Calculated properties

At the DFT (r2SCAN) level, CuSe [Cmcm] shows a formation energy from the elements of -0.2 eV/atom. Experiment gives it a formation enthalpy of -36.8 kJ/mol, or -0.1907 eV/atom (β, 298 K).
At the r2SCAN+rVV10 level, monoclinic ordered Zr₀.₅Ti₀.₅S₂ [#10] shows a formation energy from the elements of -1.6 eV/atom.
According to r2SCAN+rVV10, Bi2AsS2 [C2/m] has a formation energy from the elements of -0.3 eV/atom.
At the DFT (r2SCAN) level, Wadsley–Roth Nb₉O₂₁(PO₄) [#82] shows a formation energy from the elements of -2.9 eV/atom.
At the DFT (r2SCAN) level, triclinic Li₃Al(BO₃)₂ [#2] shows a formation energy from the elements of -2.7 eV/atom.
According to DFT (r2SCAN), trigonal nickel palladium antimonide Ni₂PdSb₆ [#162] has a formation energy from the elements of -0.2 eV/atom.
According to r2SCAN+U, triclinic strontium molybdate(IV) [#2] has a formation energy from the elements of -2.6 eV/atom. In experiments on SrMoO3 (Pm-3m), the formation enthalpy is -2.564 eV/atom (298 K).
According to r2SCAN+U, triclinic barium nickel fluoride Ba₂Ni₇F₁₈ [#2] has a formation energy from the elements of -2.7 eV/atom.
According to DFT (r2SCAN), hexagonal intermetallic La₂Rh₇ [#194] has a formation energy from the elements of -0.5 eV/atom.
According to DFT (r2SCAN), Ti2CN [R-3m] has a formation energy from the elements of -1.5 eV/atom.
According to r2SCAN+rVV10, monoclinic scandium tin telluride Sc₂SnTe₄ [#12] has a formation energy from the elements of -1.1 eV/atom.
At the DFT (r2SCAN) level, orthorhombic Zn₂InPN₄ [#31] shows a formation energy from the elements of -0.5 eV/atom.
At the r2SCAN+rVV10 level, orthorhombic bismuth indium sulfide Bi₂InS₄ [#55] shows a formation energy from the elements of -0.4 eV/atom.
At the DFT (r2SCAN) level, hexagonal Y₃CuSiS₇ [#173] shows a formation energy from the elements of -1.8 eV/atom.
At the DFT (r2SCAN) level, Ba2La(CO3)3F [P21/m] shows a formation energy from the elements of -2.6 eV/atom.
At the DFT (r2SCAN) level, Sc2AlF9 [P-3m1] shows a formation energy from the elements of -4.1 eV/atom.
At the DFT (r2SCAN) level, ScPtP [Pnma] shows a formation energy from the elements of -1.4 eV/atom.
According to DFT (r2SCAN), MoNi3 [Pmmn] has a formation energy from the elements of -0.1 eV/atom.
According to DFT (r2SCAN), cubic SrNbO₃ has a formation energy from the elements of -3.1 eV/atom.
According to DFT (r2SCAN), cubic aluminum chromium sulfide AlCr₅S₈ [#216] has a formation energy from the elements of -1.1 eV/atom.
At the DFT (r2SCAN) level, pyrochlore scandium disilicate [#227] shows a formation energy from the elements of -3.4 eV/atom.
At the r2SCAN+rVV10 level, monoclinic Ag₂HgSiTe₂Se₂ [#5] shows a formation energy from the elements of -0.2 eV/atom.
At the DFT (r2SCAN) level, rhombohedral silver magnesium fluoride Ag₆MgF₈ [#148] shows a formation energy from the elements of -1.7 eV/atom.
At the DFT (r2SCAN) level, NaBa3BiO6 [R-3c] shows a formation energy from the elements of -2.3 eV/atom.